PBEsol gives Sc4AlN5 in R-3m, no. 166 (+5.4% shear deformation between [11-20] and [0001]) a strain energy of 14.70 meV/atom and a τ of 8.205 GPa.
r2SCAN+rVV10 predicts that Se in P3_121, no. 152 ((0001)-plane biaxial strain: -1.5%) has a strain energy of 1.008 meV/atom and an average of the two in-plane principal stresses (tension taken as positive) of -0.342 GPa.
PBE gives Cd5HgZn2Se8 in P3m1 (+2% uniaxial strain along [0001], other dimensions held) a strain energy of 2.557 meV/atom and a stress along the uniaxial loading direction (positive for tension) of 1.629 GPa.
PET-OMat-S (machine-learned potential) predicts that double perovskite Ba2YTaO6 in Fm-3m, no. 225 (+2% [110] uniaxial strain) has a strain energy of 3.584 meV/atom and a stress along the uniaxial loading direction (positive for tension) of 3.695 GPa.
r2SCAN predicts that cubic BaTiO3 in Pm-3m, no. 221 ((001)-plane biaxial strain: +1.6%) (remark: doubtful) has a strain energy of 6.700 meV/atom.
PBEsol gives CdZnSeTe in P3m1, no. 156 ((0001) in-plane biaxial strain of +1%, no out-of-plane cell relaxation) a strain energy of 1.476 meV/atom and an average of the two in-plane principal stresses (tension taken as positive) of 1.005 GPa.
CHGNet 0.3.0 (machine-learned potential) predicts that an ultrathin sheet of As2Te3 (biaxially strained in plane by -0.8%) has a strain energy of 0.130 meV/atom and an average in-plane stress (tensile positive) of -0.063 N/m.
PBE gives HfZr2TiO8 in Cm (+1.5% uniaxial strain along [100]) a strain energy of 0.955 meV/atom and a stress along the uniaxial loading direction (positive for tension) of 1.549 GPa.
PET-OMat-S (machine-learned potential) predicts that BaSrHf2O6 in P4/mmm, no. 123 ((100)-plane biaxial strain: +1%) has a strain energy of 3.165 meV/atom and an average of the two in-plane principal stresses (tension taken as positive) of 3.409 GPa.
MACE-MPA-0 (machine-learned potential) gives SnGe3 in P6_3mc, no. 186 ((0001)-plane biaxial strain: -1%) a strain energy of 2.011 meV/atom and an average of the two in-plane principal stresses (tension taken as positive) of -1.247 GPa.
PBEsol gives In2Ga2As3Sb in Pm (+3% biaxial strain in the (001) plane) a strain energy of 16.20 meV/atom and an average of the two in-plane principal stresses (tension taken as positive) of 3.090 GPa.
MACE-MPA-0 (machine-learned potential) gives CrFeB8 in P2/m, no. 10 (-1.5% [100] uniaxial strain) a strain energy of 2.389 meV/atom and a stress along the uniaxial loading direction (positive for tension) of -6.993 GPa.